First-principles data

According to SG4, BaCuTeO6 in P312 has a mean density of states in a window of roughly ±0.2 eV centred on EF of 0.557 states/eV per atom.
According to HISS+SOC, the (100) surface of Ba-Au-Ni-Sn compound BaAuNiSn₂ in #129 (9.4 Å thick film) (remark: doubtful) has a mean density of states in a window of roughly ±0.2 eV centred on EF of 0.546 states/eV per atom.
At the r2SCAN meta-GGA level, a (100)-oriented slab of rhodium germanide Rh₅Ge₃ (ca. 14 Å thick) shows a mean density of states in a window of roughly ±0.2 eV centred on EF of 0.606 states/eV per atom.
At the optB88-vdW level, the (100) surface of Nb-W-Mo compound NbWMo₂ in #71 (6.3 Å thick film) shows a mean density of states in a window of roughly ±0.2 eV centred on EF of 1.053 states/eV per atom.
According to HSEsol, the (10-10) surface of tantalum titanium carbide TaTi₂C₃ in #164 (10.7 Å thick film) has a mean density of states in a window of roughly ±0.2 eV centred on EF of 0.174 states/eV per atom.
At the AM05 level, the (111) surface of Pt-Cu compound PtCu₃ in #221 (4.2 Å thick film) (remark: doubtful) shows a mean density of states in a window of roughly ±0.2 eV centred on EF of 0.420 states/eV per atom.
At the DFT (PBEsol) level, a (110)-oriented slab of Rh-Zn compound RhZn (about 10 Å thick, with nickel in place of the outermost rhodium) shows a mean density of states in a window of roughly ±0.2 eV centred on EF of 0.559 states/eV per atom.
According to DFT (PBEsol), a (110)-oriented slab of Rh-Ni compound Rh₅Ni (approximately 8 Å thick, {100} in cubic notation, with cobalt replacing the outermost nickel) has a mean density of states in a window of roughly ±0.2 eV centred on EF of 1.839 states/eV per atom, a spin polarization near EF of -7.27 % and a highest spin moment of any atom of 1.884 Bohr magnetons.
At the TASK level, the (110) surface of Ta-Nb-W-Ru compound TaNbWRu in #216 (6.7 Å thick film) (remark: doubtful) shows a mean density of states in a window of roughly ±0.2 eV centred on EF of 0.779 states/eV per atom.
At the HISS+SOC level, the (11-20) surface of hafnium zirconium boride HfZrB₄ in #191 (6.3 Å thick film) shows a mean density of states in a window of roughly ±0.2 eV centred on EF of 0.279 states/eV per atom.
According to TM, the (001) surface of Pt5P2 in C2/c (11.0 Å film) has a mean density of states in a window of roughly ±0.2 eV centred on EF of 0.479 states/eV per atom.
According to HSE06 hybrid DFT, the (11-20) surface of iridium silicide Ir₃Si₂ in #164 (7.9 Å thick film) has a mean density of states in a window of roughly ±0.2 eV centred on EF of 0.407 states/eV per atom.
According to rVV10, the molybdenum vanadium selenide Mo₂VSe₆ in #8 has a mean density of states in a window of roughly ±0.2 eV centred on EF of 0.390 states/eV per atom, a spin polarization near EF of -9.79 % and a highest spin moment of any atom of 0.477 Bohr magnetons.
At the DFT (PBEsol) level, Ti₂CSb in #166 shows a mean density of states in a window of roughly ±0.2 eV centred on EF of 0.840 states/eV per atom and an avg. Fermi velocity vF of 3.833 10⁵ m/s.
At the PBEsol+SOC level, the (0001) surface of VAu3 in P63/mmc (4.6 Å film) (remark: not the ground state) shows a mean density of states in a window of roughly ±0.2 eV centred on EF of 1.269 states/eV per atom, a highest spin moment of any atom of 2.367 Bohr magnetons and a highest atom-resolved orbital moment mL in absolute value of 0.129 Bohr magnetons.
According to DFT (PBEsol), a Eu(0001) slab in #194 (12.2 Å thick film) (remark: doubtful) has a mean density of states in a window of roughly ±0.2 eV centred on EF of 2.013 states/eV per atom.
According to AM05, the (10-10) surface of Mg-La-Au-Zn compound MgLaAu₂Zn₂ in #164 (7.8 Å thick film) has a mean density of states in a window of roughly ±0.2 eV centred on EF of 0.654 states/eV per atom.
At the rev-vdW-DF2 level, an atomically thin sheet of W₂ReS₅Se in #8 (thickness of 2 layers) shows a mean density of states in a window of roughly ±0.2 eV centred on EF of 0.467 states/eV per atom.
At the HSEsol level, the (11-20) surface of Yb-Hg-Sn compound YbHgSn in #186 (9.6 Å thick film) (remark: doubtful: the cells may differ in a second way, such as a distortion that only some of them made, so their differences needn't come from the stated change) shows a mean density of states in a window of roughly ±0.2 eV centred on EF of 0.423 states/eV per atom.
According to r2SCAN+SOC, the (11-20) surface of zirconium indium carbide Zr₆InC in #148 (4.3 Å thick film) has a mean density of states in a window of roughly ±0.2 eV centred on EF of 0.926 states/eV per atom.
According to r2SCAN meta-GGA, the Mo-Rh-Pt compound Mo₂Rh₂Pt₅ in #12 has a mean density of states in a window of roughly ±0.2 eV centred on EF of 0.827 states/eV per atom.
At the HSE06 hybrid DFT level, a Ca₃CuN₂O(110) slab in #123 (7.4 Å thick film) shows a mean density of states in a window of roughly ±0.2 eV centred on EF of 0.282 states/eV per atom.
At the rVV10 level, PtPdTe3Se in P3m1 shows a mean density of states in a window of roughly ±0.2 eV centred on EF of 0.531 states/eV per atom.
According to HSE06 hybrid DFT, a (001)-oriented slab of La₄GeSb (thickness ≈ 9 Å, indices referred to the ordered cell) has a mean density of states in a window of roughly ±0.2 eV centred on EF of 0.948 states/eV per atom.
At the DFT (PBEsol) level, the (101) surface of Co-Ga-Al compound Co₅Ga₄Al in #123 (5.6 Å thick film) shows a mean density of states in a window of roughly ±0.2 eV centred on EF of 0.896 states/eV per atom, a spin polarization near EF of -32.97 % and a highest spin moment of any atom of 1.356 Bohr magnetons.
According to DFT (PBEsol), the (100) surface of Cu-Sn compound Cu₃Sn in #139 (3.8 Å thick film) (remark: doubtful) has a mean density of states in a window of roughly ±0.2 eV centred on EF of 0.435 states/eV per atom.
According to OFR2, the (001) surface of Ta-Pt-Pd compound TaPt₂Pd in #59 (14.5 Å thick film) has a mean density of states in a window of roughly ±0.2 eV centred on EF of 0.469 states/eV per atom.
According to DFT (PBEsol), a (100)-oriented slab of Ba-Pt-Pd compound Ba₂PtPd (thickness t ≈ 11 Å (ordered-cell indices), Rh substitution at the outermost Pd sites) has a mean density of states in a window of roughly ±0.2 eV centred on EF of 0.575 states/eV per atom.
At the DFT (PBEsol) level, the potassium praseodymium telluride KPrTe₂ in #166 (remark: doubtful) shows a mean density of states in a window of roughly ±0.2 eV centred on EF of 1.692 states/eV per atom.
At the DFT (PBEsol) level, the (100) surface of lanthanum nickel copper silicide LaNiCuSi₂ in #119 (8.2 Å thick film) shows a mean density of states in a window of roughly ±0.2 eV centred on EF of 0.736 states/eV per atom.
According to BEEF-vdW, the (110) surface of Sc5MnCu4 in P4/mmm (9.0 Å film) has a mean density of states in a window of roughly ±0.2 eV centred on EF of 1.058 states/eV per atom, a spin polarization near EF of -11.92 % and a highest spin moment of any atom of 3.342 Bohr magnetons.
According to vdW-DF2, the (101) surface of La2Y4Sn3O2 in I4/mmm (13.7 Å film) has a mean density of states in a window of roughly ±0.2 eV centred on EF of 0.695 states/eV per atom.